Computed values

Compound  Symmetry  Functional  Result
Ce$_{4}$Cu$_{3}$PtIn$_{2}$  Amm2, orthorhombic  r2SCAN meta-GGA  mean nearest-neighbour (NN) distance of copper for a coordination number of 9 2.945 angstrom
Cu$_{5}$AuAg$_{2}$In$_{6}$Sn$_{2}$  Fmm2, orthorhombic  r2SCAN meta-GGA  mean nearest-neighbour (NN) distance of copper for a coordination number of 9 2.802 angstrom
Cu3Au3Ag2In6Sn2  Fmm2  r2SCAN meta-GGA  mean nearest-neighbour (NN) distance of copper for a coordination number of 9 2.839 angstrom
Ca2La2Pd2CuAg  Cm  r2SCAN meta-GGA  mean nearest-neighbour (NN) distance of copper for a coordination number of 9 3.032 angstrom; mean nearest-neighbour (NN) distance of silver for a coordination number of 9 3.078 angstrom